First-principles data

Task: estimate the r²SCAN result for silicon-doped α-Ga2O3 (R-3c), 6.25% Ga-site substitution, 2.6×10²¹ cm⁻³ (neutral dopants in a periodic supercell, undoped r2SCAN lattice parameters, without SOC) (remark: the same calculation in HSE06 missed its lab check).
Answer: electron effective mass from the plasma frequency (undoped host, rigid bands, same n) 0.538 m_0 and unscreened plasmon energy of the undoped host at matched electron density in the rigid-band approximation (RBA) 2.58 eV

Q: What does RPBE//r2SCAN+rVV10 give for the reaction Al(Me2amd)* + F* + H(Me2amd)(g) → Al(Me2amd)2* + HF(g) (Me2amd = N,N'-dimethylacetamidinate) at a top Al atom (originally bonded to 3 F and 3 O) on fluorinated α-Al2O3(0001) with 10.2 F/nm² (reconstructed surface, 1.37 nm² cell) (remark: not checked against measurements; the surface has many rebuilt forms, and lower ones may exist)?
A: The energy of reaction for ligand uptake is 1.24 eV.

Q: What does B2GP-PLYP-D3(BJ)//ωB97X-D3(BJ) give for gaseous AsMe2(tBu) (name: (tert-butyl)dimethylarsine)?
A: The vertical ionization potential is 8.22 eV and the first adiabatic ionization energy is 7.61 eV.

Q: What does DD-PBE0 on HSE06 geometries give for Cl on O's site next to Y on Zr's site in monoclinic ZrO2 in P21/c (charge -1, spin 1/2, on the O site with 3 Zr at a mean 2.09 Å, about C1 symmetry, nucleus: Zr with 7 O at 2.06 to 2.29 Å, 3.11 Å from the atom with the most spin) (remark: not checked against measurements; the sign means little, as η is near 1)?
A: The CQ(⁹¹Zr) is 8.88 MHz.